{"formula": "Y2TeS2", "sg": "Immm, no. 71", "xc": "r2SCAN+rVV10", "⟨V_Bader⟩(Y) [Å³]": 15.1, "⟨V_Bader⟩(Te) [Å³]": 52.9, "⟨V_Bader⟩(S) [Å³]": 32.8}
{"formula": "TaPtAl", "sg": "I4mm, no. 107", "xc": "DFT (r2SCAN)", "σ_abs/V for a small spherical nanoparticle in water at λ = 400–700 nm [μm²/μm³]": 12, "σ_abs/V for a small spherical nanoparticle in water at λ = 700–1350 nm [μm²/μm³]": 3.4}
{"formula": "CsPdAlF6", "sg": "Pnma, no. 62", "xc": "DFT (r2SCAN)", "⟨q_Bader⟩(Cs) [e]": 0.95, "⟨q_Bader⟩(Pd) [e]": 1.34, "⟨q_Bader⟩(Al) [e]": 2.64, "⟨q_Bader⟩(F) [e]": -0.82}
{"formula": "C15H10N2OS", "sg": "P-1, no. 2", "xc": "r2SCAN+rVV10", "energy separation ΔE to the next valence band [eV]": 0.34}
{"formula": "Ba2ZrTcO6", "sg": "Fm-3m, no. 225", "xc": "DFT (r2SCAN)", "maximum sphere-projected spin moment [μ_B]": 1.65}
{"formula": "SrPd6Sn4", "sg": "P-6m2, no. 187", "xc": "DFT (r2SCAN)", "free-carrier plasma energy without interband screening [eV]": 3.71, "lowest principal unscreened plasma frequency [eV]": 3.28, "lowest plasmon excitation energy [eV]": 12.77, "−Re(ε)/Im(ε) at a wavelength of 633 nm": 0.19, "solar absorptance of an opaque sample [%]": 38, "visible light transmittance of a 10 nm film [%]": 30}
{"formula": "Na3Ba3Sb2As", "sg": "P-62m, no. 189", "xc": "r2SCAN+rVV10 shifted to the HSE06 gap", "refractive index in the long-wavelength limit": 2.87, "ion-clamped dielectric constant": 8.24, "refractive index n (λ = 589 nm)": 3.60, "optical anisotropy Δn in the long-wavelength limit": 0.025, "Δn(589 nm)": 0.406, "direct absorption edge (α = 1 μm⁻¹) [eV]": 1.46}
{"formula": "SrY2S3", "sg": "Immm, no. 71", "xc": "DFT (r2SCAN)", "⟨V_Bader⟩(Sr) [Å³]": 17.4, "⟨V_Bader⟩(Y) [Å³]": 15.9, "⟨V_Bader⟩(S) [Å³]": 29.2}
{"formula": "Ba2RhPd3Ge4", "sg": "P-4m2, no. 115", "xc": "DFT (r2SCAN)", "⟨V_Bader⟩(Ba) [Å³]": 24.5, "⟨V_Bader⟩(Rh) [Å³]": 20.9, "⟨V_Bader⟩(Pd) [Å³]": 21.4, "⟨V_Bader⟩(Ge) [Å³]": 18.9}
{"formula": "ZrCuGaAl", "sg": "Pmmm, no. 47", "xc": "DFT (r2SCAN)", "ρλ along the worst axis [×10⁻¹⁶ Ω m²]": 18.0}
{"formula": "Co2In2Ga", "sg": "Immm, no. 71", "xc": "DFT (r2SCAN)", "mean atomic volume [Å³/atom]": 16}
{"formula": "SrPdAgSb2", "sg": "P4/nmm, no. 129", "xc": "DFT (r2SCAN)", "Sr-4d N(EF) per eV per Sr atom": 0.19, "Pd-4d N(EF) per eV per Pd atom": 0.28, "Ag-4d N(EF) per eV per Ag atom": 0.078, "Sb-5s N(EF) per eV per Sb atom": 0.032, "Sb-5p N(EF) per eV per Sb atom": 0.46}
{"formula": "Sr2PdPt3In4", "sg": "P-4m2", "xc": "DFT (r2SCAN)", "ρλ along the worst axis [×10⁻¹⁶ Ω m²]": 31.9}
{"formula": "ZnS2O6Cl2", "sg": "P-3, no. 147", "xc": "r2SCAN+rVV10 shifted to the HSE06 gap", "refractive index in the long-wavelength limit": 1.61, "ion-clamped dielectric constant": 2.58, "refractive index n (λ = 589 nm)": 1.62, "optical anisotropy Δn in the long-wavelength limit": 0.123, "Δn(589 nm)": 0.134, "νd": 53}
{"formula": "Sr3Au2Zn4", "sg": "C2/m, no. 12", "xc": "DFT (r2SCAN)", "D(EF) [per eV per atom]": 0.60}
{"formula": "ScWMo2", "sg": "Imm2, no. 44", "xc": "DFT (r2SCAN)", "ε2^inter(3 eV)": 20, "ε2^inter(5 eV)": 14}